First-principles data

* SiSSe (Ima2), +2% (010) biaxial strain, out-of-plane dimension fixed: PET-OMAD-S+D3(BJ) (machine-learned potential) (remark: doubtful: it relaxed to a cell whose proportions differ from the given one's by over 8%) energy difference ΔE with respect to the unstrained lattice 4.031 meV/atom, average in-plane stress (tensile positive) 1.276 GPa
* BaCuGa2 (R-3m): HSE (remark: doubtful: it includes the strain energy of another functional's geometry) formation energy from the elements -0.33 eV/atom
* CaAl2O4 (P21/m), +0.8% biaxial strain in the (001) plane: HSE distance from O to its farthest first-shell neighbor 1.988 Å, relative change in the (001) interplanar spacing -0.375 %
* LaNiO4 (P-1), [001] axis strained uniaxially by +2%: HSE (remark: doubtful) theoretical Eg 2.22 eV
* In3Ga2P3As2 (Imm2), (001)-plane biaxial strain: +2%: r²SCAN+D4 energy difference ΔE with respect to the unstrained lattice 6.030 meV/atom, average in-plane stress (tensile positive) 1.947 GPa
* Al4PAs2Sb (P-4m2): HISS theoretical Eg 1.90 eV
* Hf4S7Te (Pm): vdW-DF3-opt1 electronic DOS in a window of about ±0.4 eV centered on the Fermi energy 0.158 states/eV per atom
* Cs2CaBr2I2 (I4/mmm): r²SCAN highest Γ-point phonon frequency of the simulation cell 205.2 cm^-1